Calculated properties

Crystal & Space group & System & Method & Remark & Result \\
\hline
cobalt monosilicide (CoSi) & P2$_1$3, no. 198 & chlorine interstitial defect, lowest-energy site, Cl coordinated by 2 Co and 2 Si, host Si atoms relaxed off their lattice sites, Cl supplied by HCl releasing H$_2$ & r²SCAN & not checked against measurements; the small cell strains the interstitial, raising its energy & dissolution energy neglecting zero-point vibrations 9.86 eV; solution energy E$_{sol}$ including zero-point energy 9.89 eV \\
(111) face of silicon whose topmost atoms each carry a single fluorine atom & - & C atom (in C2H6AlCl; bonded to 3 H and Al; one of 2 alike) of reacted AlMe2Cl (turned into C2H6AlClF (with F from the slab, on Si)), adsorbed at an areal density of 0.87/nm² & r2SCAN+rVV10 & an idealized termination; other products may be lower & bond length d(C-H) 1.09 angstrom; bond length d(C-Al) 1.93 angstrom; height above the topmost non-hydrogen atom of the adsorbate-free surface 2.5 angstrom \\
bare (110)-oriented NiAl surface & - & ordered monolayer of the phosphonic acid C10H6F17O3P (R-PO(OH)2 → RPO3* + H2, R = 1H,1H,2H,2H-perfluorodecyl), molecules packed at 2.47 per nm², 2 to a cell & optB88-vdW on rev-vdW-DF2 geometries & not checked against measurements; noisy by about 0.05 eV & work function of the unfunctionalized surface 4.88 eV \\
non-crystalline In-Ga oxide of metal composition In:Ga = 3:1 & - & In atom (with a share of the trapped electrons; neighbours O at 2.17, 2.17, 2.25 and 2.33 Å; nearest metal In at 2.91 Å; 2.66 Å from the defect) at an O vacancy holding one H (charge -1; as H on metal; the missing O was bonded to 3 In and 1 Ga; nearest metals In at 1.9 Å, In at 2.0 Å, Ga at 2.1 Å, In at 2.7 Å and Ga at 3.7 Å) & LAK ΔSCF on r2SCAN geometries & not checked against measurements; a learned potential made the glass; it may ionize in a larger cell; metals trap two of the electrons, and in HSE06 such forms are almost never as stable as charge +1; without the cell's charged background, about 0.2 eV higher per unit of positive charge & In 3d binding energy relative to the average for indium in the defect-free film -0.36 eV \\
amorphous In-Ga-Zn oxide (In:Ga:Zn = 5:1:3) & - & O atom (bonded to 1 In, 1 Ga and 2 Zn at 1.87 to 2.24 Å), defect-free, quenched sample 6 & LAK on r2SCAN geometries & such values missed their lab check; a learned potential made the glass & electric quadrupole coupling constant C_Q of the O-17 nucleus -1.93 MHz \\
surface step Al(CH$_3$)$_3$Cl* → Al(CH$_3$)$_2$Cl* + CH$_3$* on Al-terminated ZrAl$_3$(110) with the D0₂₃ structure & - & - & RPBE//rev-vdW-DF2 & - & intrinsic activation energy of the surface step, from the adsorbed reactant 0.43 eV \\
baddeleyite-type HfO$_2$ (P21/c) containing compensating V_O on 3.12% of the O sublattice and 12.5% Y (cation basis) that fills in turn neighboring cation planes whose normal is the polar phase's b axis & - & Hf$_{28}$Y$_4$O$_{62}$ periodic cell, no epitaxial constraint, relaxed lattice & PBEsol & - & short lattice constant of the pseudocubic cell 5.150 angstrom; intermediate-length cell edge in the pseudocubic setting 5.198 angstrom; longest pseudocubic lattice constant 5.285 angstrom \\
monoclinic hafnia & - & defect pair of a hydrogen interstitial defect and hafnium-site tungsten, charge 0, spin 1/2, about C1 symmetry, nucleus: H with 1 W at 1.64 Å, part of the defect, 1.64 Å from the atom with the most spin & DD-PBE0 on HSE06 geometries & - & isotropic hyperfine constant a of the ¹H nucleus -54.0 MHz; electron–nuclear dipolar coupling A$_{dip}$ of ¹H (A∥ = A$_{iso}$ + 2A_dip) 10.6 MHz; local spin population from Voronoi analysis -0.002 electrons \\
reaction Pt(MeCp)(CH3)2* → Pt(CH3)2* + (MeCp)* on Si-terminated PtSi(011) (axes b < a < c) & - & - & harmonic transition-state theory on r2SCAN+rVV10//rev-vdW-DF2 & the same calculation in rev-vdW-DF2 missed its lab check on barriers; a pose with a barely broken bond is lower & log10 of the reverse rate constant in s⁻¹ at 300 °C, per site at unit coverages 2.2 \\
aqueous-phase reaction of F⁻ with SiF$_3$-SiH$_2$SiH$_3$ (Si cluster model) that breaks the Si-Si bond & - & 3 additional explicit water molecules, 1 M etchant, associative mechanism & ωB97M-V/C-PCM//B3LYP-D4 & this method missed its lab check & free energy of intermediate 1 (adduct) at 25 °C with respect to the separated reactants -27.8 kJ mol⁻¹; ΔG(separated reactants → transition state 2) for forming the Si–O bond at 25 °C -14.0 kJ mol⁻¹; Gibbs free energy of the second intermediate (adduct) relative to the separated reactants at 25 °C -16.1 kJ mol⁻¹; Gibbs energy of the third transition state relative to the separated reactants, Si-Si breaks, 25 °C 35.9 kJ mol⁻¹; free-energy change for forming the third intermediate (cleaved bond, new group at the reaction centre) from the separated reactants at 25 °C 13.9 kJ mol⁻¹; ΔG$_{TS4}$ relative to the sum of the isolated reactants (transfer of 2 H, T = 25 °C) 16.1 kJ mol⁻¹ \\
(111) BaTiO$_3$/BaSnO$_3$ perovskite SL & - & 1 and 1 cation planes in turn, stress-free, space group Fm-3m, pseudocubic axes a ≤ b ≤ c, single domain at 0 K and fixed strain & r2SCAN+rVV10 with PBEsol's Born charges and ε∞ & this method missed its lab check & average static dielectric constant 29.0; zero-frequency relative permittivity along the layer normal 29.0; ε$_a$(0) 29.0; static ε$_r$ along b 29.0; total (ionic + electronic) dielectric constant in the c direction 29.0 \\
non-crystalline In-Ga oxide of metal composition In:Ga = 2:1 & - & O atom (bonded to 4 In; 2.85 Å from the defect) at an O vacancy (charge 0; the missing O was bonded to 2 In and 1 Ga; nearest metals In at 1.6 Å, Ga at 1.7 Å, In at 2.6 Å, In at 3.3 Å and In at 3.6 Å) & LAK on r2SCAN geometries & such values missed their lab check; a learned potential made the glass & electric quadrupole coupling constant C_Q of the O-17 nucleus 2.57 MHz \\
thermal ALD of RhSi on Si-terminated MnP-type RhSi(011) (axes b < a < c) from Rh(Me-amd)(CO)2, then Si3H8 & - & doses: 10 Pa for 2 s then 100 Pa for 10 s, with 5 s purges, Me-amd: N,N'-dimethylacetamidinate & a mean-field microkinetic model on RPBE//rev-vdW-DF2 (worse than guessing on published processes) & this model missed its lab check; growth from the precursor alone may be false; the precursor already loosens a ligand as it lands; the model has no sink for the precursor's carbon, so any that stays limits growth; unlimited, CVD-like growth from an endless supply of gas, off the film's composition, with solid C favoured & net Si gain per ALD cycle at a substrate temperature of 200 °C 0.34 atoms/nm²; net Si gain per ALD cycle at a substrate temperature of 300 °C 0.70 atoms/nm² \\
a shorted capacitor of wurtzite Al0.67Sc0.33N (0001) between Ti-ended TiN(111) electrodes & - & 8 cation planes thick, ordered alloy with zigzag chains of the rarer cation, rock-salt TiN strained to fit the film, abrupt single-domain model, polarized from bottom to top, with one added H atom in the layer of cation plane 7 from the bottom, one per 55 Å², neutral cell, planes counted from the interface that the polarization points away from & r2SCAN+rVV10 & not checked against measurements; the electrode is strained by up to 5.6% & cation–anion polar displacement along the film normal in cation plane 7 0.59 angstrom; cation–anion polar displacement along the film normal in cation plane 8 0.64 angstrom \\
In-Ga-Zn oxide (amorphous, 1:3:6 metal atomic ratio) & - & Ga atom (bonded to 4 O and 1 H; to 4 O without the defect; 1.89 Å from the defect) at interstitial H (charge -1; as H on metal; nearest metals Zn at 1.7 Å, Ga at 1.9 Å, Ga at 2.8 Å, In at 2.8 Å and Zn at 2.9 Å) & r²SCAN & such values missed their lab check; a learned potential made the glass; usually not the lowest form at this charge & gallium-71 quadrupolar coupling C_Q 17.5 MHz; EFG tensor asymmetry 0.47 \\
Al(C2H5)3 adsorbed on Al-terminated Al3Ti(110) precovered with 5.0 C2H5 per nm² & - & 1.4 nm² cell & r2SCAN+rVV10//rev-vdW-DF2 & the same calculation in rev-vdW-DF2 missed its lab check on clean surfaces; it may split as it lands & energy of adsorption (negative = exothermic) -0.59 eV \\